Calculated properties

Within HSE06 hybrid DFT, the (Ta_{Zr}–Hᵢ) defect complex in baddeleyite (zirconia) (in its lowest form at each charge) (remark: the supercell may bias an open shell's anisotropy; not checked against measurements) is found to have a slope of defect formation energy vs. (001) biaxial tensile strain, charge state -1, Fermi level at VBM of -94 meV/% and a dE_f/dε (uniaxial stress ∥ [100], tensile ε > 0, q = -1, EF = E_VBM) of -52 meV/%. The (Y_{Zr}–V_{O}) defect complex in ordered Hf₀.₅Zr₀.₅O₂ (Pc, no. 7) (an ordered alloy, in its lowest form at each charge) was studied in DD-r2SCAN (remark: the supercell may bias an open shell's anisotropy; not checked against measurements), where its slope of defect formation energy vs. (001) biaxial tensile strain, charge state +2, Fermi level at VBM equals -52 meV/% and its dE_f/dε (uniaxial stress ∥ [100], tensile ε > 0, q = +2, EF = E_VBM) equals -11 meV/%. Within HSEsol, the (Al_{Mg}–Li_{Mg}) defect complex in rock-salt magnesium oxide (in its lowest form at each charge) (remark: the supercell may bias an open shell's anisotropy; not checked against measurements) is found to have a lower bound over defect orientations of the formation energy change per unit tensile biaxial strain in the (001) plane, charge +1, Fermi level at VBM of 48 meV/%, a max. slope of formation energy vs. (001) biaxial tensile strain across orientational variants of the defect, q = +1, EF = VBM of 66 meV/%, a strain derivative of the defect formation energy for uniaxial stress along [110] (tensile strain positive), charge state +1, EF at the VBM, minimum over defect orientations of 14 meV/% and a maximum strain derivative of the defect formation energy over orientations, uniaxial tension along [110], charge state +1, Fermi level at the VBM of 34 meV/%. C on Al's site next to Ga on Al's site in α-Al2O3 (R-3c) (in its lowest form at each charge) was studied in HSE06 hybrid DFT (remark: the supercell may bias an open shell's anisotropy; not checked against measurements), where its slope of defect formation energy vs. (001) biaxial tensile strain, charge state +2, Fermi level at VBM equals 101 meV/%, its strain derivative of the defect formation energy for uniaxial stress along [100] (tensile strain positive), charge state +2, EF at the VBM, minimum over defect orientations equals 22 meV/% and its maximum strain derivative of the defect formation energy over orientations, uniaxial tension along [100], charge state +2, Fermi level at the VBM equals 46 meV/%.